Calculated properties

* Ru(Me-amd)2(CO)2 adsorbed on Ru(10-15) precovered with 5.9 CO per nm², 1.69 nm² cell, Me-amd: N,N'-dimethylacetamidinate: RPBE//rev-vdW-DF2 (remark: the same calculation in rev-vdW-DF2 missed its lab check on clean surfaces; an adsorbed state may be short-lived) E_ads − E_ads(clean surface), positive if weaker 2.54 eV
* H₂* on Rh(111) with C5H5 preadsorbed at 1.3 nm⁻², periodic surface cell of 1.57 square nanometres: optB88-vdW//rev-vdW-DF2 (remark: the same calculation in rev-vdW-DF2 missed its lab check on clean surfaces; it may split as it lands; the clean surface's cell may differ in width) E_ads − E_ads(clean surface), positive if weaker 0.06 eV